{"formula": "Sn2CSi5", "sg": "Cmm2, orthorhombic", "case": "-2.25% [010] uniaxial strain", "xc": "revPBE+D3(BJ)", "ΔE vs. the undeformed cell [meV/atom]": 4.399, "uniaxial stress (tension positive) [GPa]": -3.189}
{"formula": "HfZrGe2Si2", "sg": "C2, monoclinic", "case": "same cell size and shape as HfTiGe2Si2", "xc": "PBEsol", "D(E) averaged from about 0.2 eV below to about 0.2 eV above EF [states/eV per atom]": 0.302}
{"formula": "MgNi4S6", "sg": "R-3", "xc": "WC", "D(E) averaged from about 0.4 eV below to about 0.4 eV above EF [states/eV per atom]": 0.606}
{"formula": "Ba2BiVO6", "sg": "P4/mmm, tetragonal", "xc": "PBE", "total magnetic moment per atom [μB per atom]": 0.07}